Computed values

compound  space group  theory  remark  energy relative to the composition-weighted average of LiZrPtGa and LiZrPdGa in their F-43m forms [meV atom⁻¹]
Li$_3$Zr$_3$PdPt$_2$Ga$_3$  Imm2, #44  optB88-vdW  doubtful: it includes the strain energy of another functional's geometry  0.182